We ran r2SCAN+rVV10 on the reaction Ta-O + H2O → Ta-OH + H-O of one molecule with one Ta-O bond in amorphous Ta2O5 (at one 2.05 Å bond picked as typical, with the attacked Ta bonded to 6 O, and the leaving O to 3 Ta at angles of 108° and 124° to the bond, in the product) (remark: a learned potential made the glass; other bonds change too; the attacked bond doesn't fully break) and found that its Ta–O distance (attacked atom to leaving atom) is 2.28 Å, its separation between the Ta under attack and the incoming molecule's O is 2.16 Å, its O(molecule)–H(transferred) distance is 3.22 Å and its distance between the leaving-group oxygen and the transferring hydrogen is 0.98 Å.